Relaxed structures from a DFT study of SiH3SiHSiH3 adsorbed on Si-terminated NbSi2(10-12) precovered with 16.3 F per nm²

They can include metastable forms and reference structures, such as a clean host or a free molecule. Learned potentials proposed many of the starting structures, and made any amorphous part.

A slab (F25H7Nb27Si63), relaxed in rev-vdW-DF2 with the first 45 atoms held:
122
Lattice="14.3393 0 0 -4.658 10.7008 0 0 0 27.5" pbc="T T F"
Si 10.837 1.617 6
Si 6.56 2.243 6.037
Si -0.275 5.184 6
Si 9.787 5.81 6.037
Si 2.952 8.751 6
Si -1.325 9.377 6.037
Si 13.782 0.504 6.487
Si 2.67 4.071 6.487
Si 5.897 7.638 6.487
Nb 8.364 0.541 6.881
Si 4.105 1.081 6.863
Nb 11.592 4.108 6.881
Si 7.332 4.648 6.863
Nb 0.479 7.674 6.881
Si 10.559 8.215 6.863
Nb 0.284 2.986 7.313
Nb 3.511 6.553 7.313
Nb 6.738 10.12 7.313
Nb 1.702 0.082 7.744
Nb 4.929 3.648 7.744
Nb 8.156 7.215 7.744
Si 9.119 3.031 7.763
Si -1.993 6.598 7.763
Si 1.234 10.165 7.763
Si 12.238 1.901 8.138
Si 1.126 5.468 8.138
Si 4.353 9.035 8.138
Si 6.803 2.023 8.588
Si 2.526 2.649 8.626
Si 10.03 5.59 8.588
Si 5.753 6.216 8.626
Si -1.082 9.157 8.588
Si 8.981 9.783 8.626
Si 9.748 0.911 9.076
Si -1.364 4.478 9.076
Si 1.863 8.045 9.076
Nb 4.331 0.947 9.47
Si 0.071 1.487 9.451
Nb 7.558 4.514 9.47
Si 3.298 5.054 9.451
Nb 10.785 8.081 9.47
Si 6.525 8.621 9.451
Nb 10.589 3.393 9.901
Nb -0.523 6.96 9.901
Nb 2.704 10.526 9.901
Nb 11.985 0.506 10.288
Nb 0.888 4.08 10.325
Nb 4.094 7.607 10.28
Si 5.058 3.427 10.365
Si 8.341 6.974 10.4
Si -2.79 10.546 10.413
Si 8.195 2.332 10.725
Si 11.408 5.881 10.731
Si 0.301 9.444 10.764
Si 6.005 5.994 11.144
Si 2.755 2.418 11.224
Si 12.889 3.102 11.2
Si 1.696 6.644 11.211
Si 9.252 9.553 11.198
Si 4.97 10.211 11.202
Si 5.717 1.375 11.631
Si 8.949 4.889 11.659
Si -2.136 8.432 11.685
Nb 0.279 1.32 12.04
Nb 3.501 4.956 11.954
Nb 6.748 8.45 12.002
Si 10.296 1.844 12.097
Si -0.787 5.512 12.1
Si 2.434 9.046 12.099
Nb 6.646 3.82 12.398
Nb 3.516 0.256 12.533
Nb 9.882 7.338 12.507
Nb 7.949 0.859 12.831
Nb 11.132 4.383 12.837
Si 4.435 7.893 12.834
Nb 0.126 7.977 12.907
Si 7.752 10.63 12.852
Si 1.182 4.48 13.087
Si 12.357 2.143 13.515
F 0.74 2.882 13.598
F 4.395 3.877 13.618
F 3.998 6.472 13.666
F 7.927 2.82 14.094
F 6.674 5.29 14.072
Si 7.092 6.958 14.077
Si 4.005 2.262 14.155
F 9.933 8.95 14.189
Si -3.894 10.587 14.242
Si 4.683 9.97 14.39
F -2.257 10.088 14.378
Si -2.772 6.633 14.536
F 8.692 6.704 14.452
F 1.512 6.923 14.464
F -1.313 7.455 14.604
Si 0.393 10.555 14.641
F 6.652 0.345 14.658
Si 9.479 3.495 14.75
F -2.182 5.109 14.899
F 0.671 8.961 14.917
F 12.699 2.224 15.107
F 5.347 2.405 15.079
F 2.848 2.615 15.213
Si 1.299 5.459 15.23
F 6.066 10.18 15.196
F 6.476 7.297 15.514
F 3.856 9.089 15.475
F 9.834 2.162 15.589
F 8.808 4.425 15.869
H 0.645 3.497 16.003
F 2.664 5.295 16.028
F 10.981 7.066 15.959
F 4.529 0.19 16.122
F 0.176 5.862 16.29
Si 0.487 0.353 16.572
H 8.161 8.6 17.069
H -2.904 10.425 17.079
Si 0.484 2.616 17.213
H 11.799 0.086 17.538
Si 8.375 9.961 17.631
H -0.809 2.989 17.854
H 1.617 2.914 18.134
H 8.787 9.85 19.064

A slab (F25H7Nb27Si63), relaxed in rev-vdW-DF2 with the first 45 atoms held:
122
Lattice="14.3393 0 0 -4.658 10.7008 0 0 0 27.5" pbc="T T F"
Si 10.837 1.617 6
Si 6.56 2.243 6.037
Si -0.275 5.184 6
Si 9.787 5.81 6.037
Si 2.952 8.751 6
Si -1.325 9.377 6.037
Si 13.782 0.504 6.487
Si 2.67 4.071 6.487
Si 5.897 7.638 6.487
Nb 8.364 0.541 6.881
Si 4.105 1.081 6.863
Nb 11.592 4.108 6.881
Si 7.332 4.648 6.863
Nb 0.479 7.674 6.881
Si 10.559 8.215 6.863
Nb 0.284 2.986 7.313
Nb 3.511 6.553 7.313
Nb 6.738 10.12 7.313
Nb 1.702 0.082 7.744
Nb 4.929 3.648 7.744
Nb 8.156 7.215 7.744
Si 9.119 3.031 7.763
Si -1.993 6.598 7.763
Si 1.234 10.165 7.763
Si 12.238 1.901 8.138
Si 1.126 5.468 8.138
Si 4.353 9.035 8.138
Si 6.803 2.023 8.588
Si 2.526 2.649 8.626
Si 10.03 5.59 8.588
Si 5.753 6.216 8.626
Si -1.082 9.157 8.588
Si 8.981 9.783 8.626
Si 9.748 0.911 9.076
Si -1.364 4.478 9.076
Si 1.863 8.045 9.076
Nb 4.331 0.947 9.47
Si 0.071 1.487 9.451
Nb 7.558 4.514 9.47
Si 3.298 5.054 9.451
Nb 10.785 8.081 9.47
Si 6.525 8.621 9.451
Nb 10.589 3.393 9.901
Nb -0.523 6.96 9.901
Nb 2.704 10.526 9.901
Nb 0.878 4.076 10.321
Nb 4.096 7.63 10.3
Nb 12.013 0.513 10.383
Si 5.069 3.434 10.355
Si 8.342 6.982 10.395
Si -2.794 10.54 10.373
Si 8.186 2.33 10.721
Si 11.411 5.86 10.741
Si 0.297 9.44 10.753
Si 6.017 6.022 11.145
Si 2.778 2.48 11.196
Si 12.844 3.051 11.233
Si 1.693 6.649 11.227
Si 9.272 9.544 11.2
Si 4.961 10.237 11.242
Si 5.707 1.369 11.629
Si 8.971 4.876 11.658
Si -2.156 8.445 11.692
Nb 3.524 4.968 11.947
Nb 0.312 1.35 11.968
Si 10.212 1.926 12.046
Nb 6.774 8.478 12.007
Si -0.779 5.538 12.105
Si 2.416 9.054 12.111
Nb 6.647 3.831 12.388
Nb 3.469 0.288 12.464
Nb 9.888 7.306 12.496
Nb 7.899 0.882 12.849
Nb 11.14 4.323 12.884
Si 4.454 7.941 12.874
Nb 0.095 8.004 12.925
Si 12.395 0.064 13.045
Si 1.189 4.435 13.022
F 0.684 2.843 13.559
F 4.448 3.862 13.605
F 4.004 6.478 13.654
F 1.461 0.31 13.807
Si 12.165 2.207 13.847
F 7.905 2.831 14.131
F 6.662 5.298 14.063
Si 7.096 6.96 14.053
Si 3.958 2.281 14.163
F 10.073 8.806 14.237
F 8.692 6.664 14.436
F 1.447 6.908 14.545
Si 4.5 9.937 14.477
Si 9.617 10.399 14.452
F 6.461 0.398 14.632
Si -2.767 6.584 14.554
Si 0.227 10.515 14.601
F -1.359 7.494 14.652
Si 9.476 3.486 14.767
F -2.101 5.106 14.911
F 0.661 8.964 14.928
F 2.704 2.657 15.098
Si 1.396 5.382 15.141
F 5.178 2.407 15.23
F 12.913 2.34 15.301
F 5.891 10.093 15.288
F 6.504 7.307 15.503
F 9.82 2.142 15.611
F 3.62 9.132 15.577
F 8.824 4.413 15.902
F 2.775 5.245 15.915
F 10.955 6.965 15.983
F 4.266 0.112 16.06
F 0.266 5.413 16.26
H -3.069 9.964 16.819
Si -4.453 10.554 16.798
H 0.978 2.952 17.045
H 8.532 7.69 17.302
Si 0.211 1.957 17.834
H 7.018 9.576 17.767
Si 8.409 9.06 17.864
H 13.155 2.409 18.079
H 0.895 1.717 19.14
H 8.853 9.069 19.291

A slab (F25H7Nb27Si63), relaxed in rev-vdW-DF2 with the first 45 atoms held:
122
Lattice="14.3393 0 0 -4.658 10.7008 0 0 0 27.5" pbc="T T F"
Si 10.837 1.617 6
Si 6.56 2.243 6.037
Si -0.275 5.184 6
Si 9.787 5.81 6.037
Si 2.952 8.751 6
Si -1.325 9.377 6.037
Si 13.782 0.504 6.487
Si 2.67 4.071 6.487
Si 5.897 7.638 6.487
Nb 8.364 0.541 6.881
Si 4.105 1.081 6.863
Nb 11.592 4.108 6.881
Si 7.332 4.648 6.863
Nb 0.479 7.674 6.881
Si 10.559 8.215 6.863
Nb 0.284 2.986 7.313
Nb 3.511 6.553 7.313
Nb 6.738 10.12 7.313
Nb 1.702 0.082 7.744
Nb 4.929 3.648 7.744
Nb 8.156 7.215 7.744
Si 9.119 3.031 7.763
Si -1.993 6.598 7.763
Si 1.234 10.165 7.763
Si 12.238 1.901 8.138
Si 1.126 5.468 8.138
Si 4.353 9.035 8.138
Si 6.803 2.023 8.588
Si 2.526 2.649 8.626
Si 10.03 5.59 8.588
Si 5.753 6.216 8.626
Si -1.082 9.157 8.588
Si 8.981 9.783 8.626
Si 9.748 0.911 9.076
Si -1.364 4.478 9.076
Si 1.863 8.045 9.076
Nb 4.331 0.947 9.47
Si 0.071 1.487 9.451
Nb 7.558 4.514 9.47
Si 3.298 5.054 9.451
Nb 10.785 8.081 9.47
Si 6.525 8.621 9.451
Nb 10.589 3.393 9.901
Nb -0.523 6.96 9.901
Nb 2.704 10.526 9.901
Nb 4.098 7.621 10.306
Nb 12.015 0.519 10.388
Si 5.073 3.421 10.356
Nb 0.895 4.091 10.395
Si 8.336 6.981 10.393
Si -2.792 10.546 10.361
Si 8.197 2.326 10.727
Si 11.371 5.853 10.742
Si 0.299 9.444 10.713
Si 2.782 2.477 11.22
Si 12.85 3.061 11.218
Si 6.021 6.024 11.15
Si 1.738 6.691 11.196
Si 9.266 9.549 11.21
Si 4.961 10.253 11.24
Si 5.705 1.355 11.628
Si 8.971 4.872 11.673
Si -2.192 8.449 11.661
Nb 3.581 4.992 11.948
Nb 0.321 1.329 11.981
Nb 6.773 8.498 12.01
Si 10.224 1.947 12.081
Si -0.852 5.505 12.057
Si 2.417 9.037 12.071
Nb 3.466 0.242 12.432
Nb 6.635 3.822 12.381
Nb 9.869 7.302 12.487
Nb 0.03 7.962 12.818
Nb 7.897 0.869 12.851
Nb 11.151 4.296 12.904
Si 4.457 7.959 12.874
Si 12.383 0.095 13.071
Si 1.249 5.236 13.102
F 4.474 3.742 13.629
F 4.032 6.518 13.697
F 1.444 0.287 13.775
F -0.199 2.454 13.881
Si 12.376 2.287 14.042
Si 7.087 6.966 14.049
Si 3.825 2.197 14.147
F 7.844 2.835 14.097
F 6.639 5.307 14.052
F 10.073 8.773 14.227
F 8.682 6.657 14.426
Si -2.757 6.578 14.549
Si 4.56 9.99 14.496
Si 0.279 10.271 14.52
Si 9.612 10.364 14.459
F 6.406 0.378 14.634
F -1.395 7.565 14.59
F 2.396 2.699 14.712
F 0.956 8.724 14.719
Si 9.45 3.466 14.779
F -1.997 5.149 14.92
F 5.948 10.164 15.304
F 4.75 2.252 15.466
Si 1.266 5.183 15.475
F 6.495 7.318 15.497
F 9.661 2.104 15.623
F 3.713 9.127 15.574
F 12.43 2.18 15.663
F 8.778 4.42 15.88
F 2.762 5.091 16.015
F 10.965 6.939 15.98
F -0.363 10.359 15.987
F 0.407 4.004 16.11
F 0.661 6.509 16.119
H -3.097 9.639 16.71
Si -4.376 10.427 16.803
H 8.392 7.687 17.311
H 1.958 2.353 17.56
H 7.015 9.671 17.792
Si 8.369 9.062 17.875
Si 0.759 1.64 18.073
H -0.425 2.523 18.224
H 8.828 9.035 19.296
H 1.087 1.015 19.392

A slab (F25H7Nb27Si63), relaxed in rev-vdW-DF2 with the first 45 atoms held:
122
Lattice="14.3393 0 0 -4.658 10.7008 0 0 0 27.5" pbc="T T F"
Si 10.837 1.617 6
Si 6.56 2.243 6.037
Si -0.275 5.184 6
Si 9.787 5.81 6.037
Si 2.952 8.751 6
Si -1.325 9.377 6.037
Si 13.782 0.504 6.487
Si 2.67 4.071 6.487
Si 5.897 7.638 6.487
Nb 8.364 0.541 6.881
Si 4.105 1.081 6.863
Nb 11.592 4.108 6.881
Si 7.332 4.648 6.863
Nb 0.479 7.674 6.881
Si 10.559 8.215 6.863
Nb 0.284 2.986 7.313
Nb 3.511 6.553 7.313
Nb 6.738 10.12 7.313
Nb 1.702 0.082 7.744
Nb 4.929 3.648 7.744
Nb 8.156 7.215 7.744
Si 9.119 3.031 7.763
Si -1.993 6.598 7.763
Si 1.234 10.165 7.763
Si 12.238 1.901 8.138
Si 1.126 5.468 8.138
Si 4.353 9.035 8.138
Si 6.803 2.023 8.588
Si 2.526 2.649 8.626
Si 10.03 5.59 8.588
Si 5.753 6.216 8.626
Si -1.082 9.157 8.588
Si 8.981 9.783 8.626
Si 9.748 0.911 9.076
Si -1.364 4.478 9.076
Si 1.863 8.045 9.076
Nb 4.331 0.947 9.47
Si 0.071 1.487 9.451
Nb 7.558 4.514 9.47
Si 3.298 5.054 9.451
Nb 10.785 8.081 9.47
Si 6.525 8.621 9.451
Nb 10.589 3.393 9.901
Nb -0.523 6.96 9.901
Nb 2.704 10.526 9.901
Nb 11.995 0.502 10.291
Nb 0.863 4.073 10.337
Nb 4.1 7.619 10.324
Si 5.088 3.395 10.391
Si 8.334 6.985 10.388
Si -2.781 10.525 10.392
Si 8.206 2.314 10.737
Si 11.458 5.885 10.737
Si 0.362 9.443 10.721
Si 2.756 2.371 11.181
Si 12.861 3.129 11.175
Si 6.046 5.911 11.151
Si 9.242 9.553 11.225
Si 1.736 6.622 11.276
Si 4.938 10.156 11.333
Si 5.77 1.295 11.647
Si 8.947 4.881 11.634
Si -2.189 8.416 11.644
Nb 0.311 1.347 12.007
Nb 6.77 8.407 12.032
Nb 3.477 4.877 12.131
Si -0.802 5.518 12.081
Si 2.465 9.118 12.087
Si 10.41 1.867 12.168
Nb 3.471 0.147 12.452
Nb 6.659 3.754 12.475
Nb 9.858 7.343 12.486
Nb 11.178 4.414 12.849
Nb 0.014 7.985 12.829
Nb 8.001 0.923 12.948
Si 4.776 7.084 12.857
Si 7.58 10.688 12.868
Si 1.234 3.603 12.98
Si 12.641 2.196 13.376
F 3.723 1.656 13.992
F 0.195 9.93 14.037
Si 3.949 3.338 14.126
F 11.221 6.318 14.112
F 10.094 8.934 14.054
Si -3.893 10.642 14.217
F 7.634 4.361 14.349
Si 2.689 6.138 14.265
F 5.585 3.191 14.428
F 0.726 4.189 14.434
F 8.778 6.705 14.386
F 1.24 6.977 14.395
F 3.645 7.589 14.369
F -2.231 10.287 14.366
Si 7.34 7.616 14.461
Si 8.492 2.91 14.646
F 12.459 3.282 14.616
F 9.952 3.78 14.619
Si -1.605 7.094 14.754
Si 1.74 10.639 14.779
Si 9.371 0.143 15.121
F 5.332 9.351 15.092
F 6.418 6.584 15.291
F 10.669 1.06 15.489
F 3.417 3.373 15.628
F -1.153 5.827 15.623
F 7.794 8.665 15.59
F 1.977 9.268 15.581
F 5.627 0.849 15.846
F 2.813 5.769 15.805
F -2.326 8.024 15.845
H 12.974 0.748 16.226
F 8.274 2.854 16.223
Si 0.066 0.361 16.445
F 8.591 0.137 16.532
H 0.922 3.454 16.952
H 9.704 7.889 17.293
Si 1.154 2.12 17.566
H 2.604 1.806 17.684
Si 9.908 9.222 17.916
H -3.085 9.284 18.558
H 0.537 2.084 18.928
H 8.862 9.466 18.953

A slab (F25Nb27Si60), relaxed in rev-vdW-DF2 with the first 45 atoms held:
112
Lattice="14.3393 0 0 -4.658 10.7008 0 0 0 27.5" pbc="T T F"
Si 10.837 1.617 6
Si 6.56 2.243 6.037
Si -0.275 5.184 6
Si 9.787 5.81 6.037
Si 2.952 8.751 6
Si -1.325 9.377 6.037
Si 13.782 0.504 6.487
Si 2.67 4.071 6.487
Si 5.897 7.638 6.487
Nb 8.364 0.541 6.881
Si 4.105 1.081 6.863
Nb 11.592 4.108 6.881
Si 7.332 4.648 6.863
Nb 0.479 7.674 6.881
Si 10.559 8.215 6.863
Nb 0.284 2.986 7.313
Nb 3.511 6.553 7.313
Nb 6.738 10.12 7.313
Nb 1.702 0.082 7.744
Nb 4.929 3.648 7.744
Nb 8.156 7.215 7.744
Si 9.119 3.031 7.763
Si -1.993 6.598 7.763
Si 1.234 10.165 7.763
Si 12.238 1.901 8.138
Si 1.126 5.468 8.138
Si 4.353 9.035 8.138
Si 6.803 2.023 8.588
Si 2.526 2.649 8.626
Si 10.03 5.59 8.588
Si 5.753 6.216 8.626
Si -1.082 9.157 8.588
Si 8.981 9.783 8.626
Si 9.748 0.911 9.076
Si -1.364 4.478 9.076
Si 1.863 8.045 9.076
Nb 4.331 0.947 9.47
Si 0.071 1.487 9.451
Nb 7.558 4.514 9.47
Si 3.298 5.054 9.451
Nb 10.785 8.081 9.47
Si 6.525 8.621 9.451
Nb 10.589 3.393 9.901
Nb -0.523 6.96 9.901
Nb 2.704 10.526 9.901
Nb 11.975 0.48 10.332
Nb 0.861 4.068 10.338
Nb 4.103 7.611 10.322
Si -2.78 10.536 10.349
Si 5.077 3.392 10.387
Si 8.352 6.989 10.379
Si 0.362 9.428 10.73
Si 8.192 2.299 10.763
Si 11.454 5.885 10.762
Si 2.782 2.394 11.186
Si 12.821 3.089 11.227
Si 6.056 5.925 11.152
Si 9.194 9.566 11.225
Si 4.896 10.062 11.162
Si 1.741 6.611 11.275
Si 8.973 4.88 11.635
Si 5.816 1.313 11.651
Si -2.231 8.449 11.714
Nb 0.375 1.403 11.945
Nb 6.789 8.414 12.007
Si 10.318 2.107 12.112
Nb 3.502 4.879 12.13
Si -0.783 5.507 12.083
Si 2.462 9.1 12.101
Nb 3.479 0.152 12.461
Nb 6.635 3.769 12.469
Nb 9.798 7.374 12.525
Nb 0.015 7.961 12.828
Nb 11.205 4.385 12.887
Si 4.793 7.1 12.857
Nb 8.101 0.856 13.013
Si 1.234 3.604 12.999
Si 10.919 0.027 13.08
Si -3.664 10.051 13.291
Si 12.605 1.833 13.36
F 3.709 1.627 14.014
F 0.187 9.943 14.027
Si 3.932 3.315 14.141
F 11.2 6.32 14.13
F 7.644 4.33 14.323
Si 2.713 6.137 14.262
F 3.667 7.607 14.346
F 9.918 8.913 14.262
F -2.347 10.195 14.345
F 5.576 3.174 14.419
F 0.715 4.198 14.441
F 8.713 6.677 14.387
F 1.258 6.961 14.397
F 12.4 3.105 14.472
Si 7.295 7.634 14.459
Si 8.524 2.92 14.695
F 9.969 3.799 14.694
Si -1.611 7.06 14.769
Si 1.731 10.617 14.774
F 6.345 6.575 15.227
Si 9.256 0.146 15.408
F 3.394 3.355 15.638
F -1.171 5.753 15.581
F 7.707 8.657 15.615
F 1.937 9.24 15.574
F 5.13 9.337 15.555
F 5.623 0.857 15.811
F 10.515 1.072 15.848
F 2.872 5.783 15.798
F -2.31 7.97 15.883
F 8.229 2.917 16.258
F 8.29 0.27 16.688
